Task: estimate the r²SCAN+DMFT at 600 K with a fixed double counting, paramagnetic result for AgPd6Ni2 (space group I4/mmm) (double counting: fixed, bands: r2scan, kelvin: 600).
Answer: paramagnet's gap by DMFT 0.0 eV, paramagnet's largest lasting local moment along one axis by DMFT 0.70 μB and largest instantaneous local moment along one axis by DMFT 1.05 μB

Task: estimate the r²SCAN+DMFT at 600 K with J = 0.5 eV and a fixed double counting, paramagnetic result for Ti2CoSe4 (space group C2/m) (j: 0.5, double counting: fixed, bands: r2scan, kelvin: 600).
Answer: paramagnet's gap by DMFT 0.0 eV, paramagnet's largest lasting local moment along one axis by DMFT 0.74 μB and largest instantaneous local moment along one axis by DMFT 1.51 μB